Calculated properties

HSE06 predicts that Cd6Te7Zn (R3m) has a computed bandgap of 1.5 eV. r²SCAN predicts that CSi5 (C222) (under biaxial strain of +4.5% in the (010) plane) (remark: doubtful: the gap is so narrow that the bands may be crossed or inverted) has a computed bandgap of 0.1 eV. HSE06 predicts that FeNi4Pd4 (C2/m) (under biaxial strain of +2% in the (100) plane) has a computed bandgap of 0.0 eV. WC predicts that AlGaInN4Sc (Pm) has a computed bandgap of 1.6 eV. r²SCAN gives CCePRu2 (Cmcm) (under biaxial strain of +1.5% in the (001) plane) a computed bandgap of 0.0 eV. PBE0@PBE predicts that PbAl2ZrO6 (R32) has a computed bandgap of 4.3 eV. HSE06 gives Ag4Bi3SbZn4 (I4mm) (remark: doubtful: it relaxed to a cell whose proportions differ from the given one's by over 8%) a computed bandgap of 0.0 eV. mBEEF predicts that ScNiNS (P4/mmm) has a computed bandgap of 0.0 eV. HSE06 gives Hg2Mg3SeTe4 (R3m) a computed bandgap of 1.2 eV. GGA-PBEsol predicts that gallia (Pbcn) has a computed bandgap of 2.4 eV. When Ga2O3 (γ, defect spinel) is measured, the band gap is 5.0 eV. r²SCAN predicts that LaPdPtGe2 (C2) has a computed bandgap of 0.0 eV. AM05 gives MoO8Ta2 (Cmm2) a computed bandgap of 1.3 eV. r²SCAN gives B2FePd (Imma) (alternating spin-up and spin-down (010) planes) a computed bandgap of 0.0 eV. PBEsol+DMFT gives silver bichromate (C2/m) a computed bandgap of 0.5 eV. HSE06 predicts that NbS3Se5Sn3 (P3m1) has a computed bandgap of 0.0 eV. HSE06 predicts that As2In5N3 (R3m) (using the In5N3P2 cell parameters) has a computed bandgap of 0.0 eV. vdW-DF-cx predicts that CuAsO4 (C2/m) (remark: doubtful: it relaxed to a cell whose proportions differ from the given one's by over 8%) has a computed bandgap of 0.5 eV. HSE06 predicts that CrO8SiY2 (I-4) (using the Y2SiMoO8 cell parameters) has a computed bandgap of 2.2 eV. BEEF-vdW gives Rn (Fm-3m) (started as fcc) a computed bandgap of 5.0 eV. BLYP predicts that AlAs3Ga3P (P3m1) (under biaxial strain of +1% in the (10-10) plane) has a computed bandgap of 0.8 eV. GFN1-xTB (tight binding) predicts that Mo3PtS7Te (Pm) (remark: doubtful: it relaxed to a cell whose proportions differ from the given one's by over 8%) has a computed bandgap of 0.2 eV. HSE06 predicts that Au3C6KN6Ni (P312) has a computed bandgap of 2.9 eV. HSE06 gives MnFe2Co4Ni2 (P3m1) (on the lattice of MnFe2Co4Pd2) a computed bandgap of 0.0 eV. HSE06 predicts that B2 PdTi (at 2.5 GPa) has a computed bandgap of 0.0 eV. TASK gives Cd3Se3Te2Zn2 (Cm) (-0.75% uniaxial deformation along [100]) a computed bandgap of 1.7 eV. GGA-PBEsol predicts that GeInP (P63mc) ((11-20) in-plane biaxial strain of -4.5%, no out-of-plane cell relaxation) has a computed bandgap of 0.0 eV. TASK predicts that AsGa4PSb2 (Amm2) (at 1 GPa) has a computed bandgap of 0.9 eV. r²SCAN predicts that BrCs2F6Fe (I4/mmm) (uniaxially strained by +2.4% along [110], zero transverse strain) has a computed bandgap of 1.2 eV. MS0 predicts that GaB4P5 (R3m) (-1% biaxial strain in the (0001) plane) has a computed bandgap of 0.0 eV. HSE06 gives GaNaO4Pb2 (I-42m) a computed bandgap of 1.7 eV. HSE06 predicts that GeK2Se4Zn (P4/nbm) has a computed bandgap of 2.4 eV. LC-ωPBE gives LaO6PtSb (P-31c) a computed bandgap of 10.0 eV.